Simulation summary

crystal	system	functional	remark	lowest-energy charge state with the Fermi level at the GaAs valence band edge [e]	lowest-energy charge state with the Fermi level at the GaAs CBM [e]
H interstitial near the interface between Al₂O₃ and As-terminated GaAs(001)	GaAs side, 1.0 Å from interface 2, where Al₂O₃ meets the lower As-terminated (001) surface of GaAs, binds to 1 As in charge state +1 and to 1 As in charge state -1	HISS	one site in one model; shallow levels aren't counted	1	-1